Calculated properties

With MACE-MPA-0 (machine-learned potential), we obtain for WMnFeZn in F4̄3m, #216 a bulk modulus of 199 GPa. With PET-OMat-S+D3(BJ) (machine-learned potential), we obtain for Zn2Hg3Te5 in I-4m2 an energy of formation of -0.2 eV/atom. With HSE06 hybrid DFT, we obtain for ScPtPd₂ in P4/mmm, #123 an elastic Debye temperature of 331.7 K. Calculations on Ta₃W₂Mo₃ in Pmmm, #47 ((001) biaxial strain, ε = -1%) with r2SCAN meta-GGA yield a reflectance at 589 nm of 54.47 %, a refractive index at 589 nm of 3.129, an extinction coefficient at 589 nm of 3.231, a refractive index at 193 nm of 1.476 and an extinction coefficient at 193 nm of 3.500.